Simulation summary

We ran HISS on V_Si near the interface of SiO2 on the 4H polytype of SiC, (1-100) face (1.1 Å into the 4H-SiC from interface 2, at a site bonded to 3 C + 1 O) (remark: one site in one model; shallow levels aren't counted; the defect moves or rebonds away from this site; includes a wider rearrangement of the stack; its rebonding leaves an atom further out short of a bond; a broken-symmetry spin state) and found that its thermodynamically stable charge state with EF at the 4H-SiC valence band maximum is 2 e and its stable charge state at the CBM of 4H-SiC is -3 e.